Computed values

trigonal LaY2LuO6 (lanthanum yttrium lutetium oxide) (P3m1) was studied in SCAN+rVV10 (remark: doubtful), where its CBM effective mass equals 1.05 m_0.

Within PET-OMAD-S (machine-learned potential), cubic MgHf3N4 (magnesium hafnium nitride) (Pm-3m) ([001], [110] shear strain component = +2.4%) is found to have an energy difference ΔE with respect to the unstrained lattice of 3.160 meV/atom and a shear stress σ_s of 3.833 GPa.